Computed values

HfMgN2 [R-3m, rhombohedral]
functional: HSE
volume: 11.1 Å³/atom

PbPt5 [Cmmm, orthorhombic]
functional: r²SCAN
volume: 16.5 Å³/atom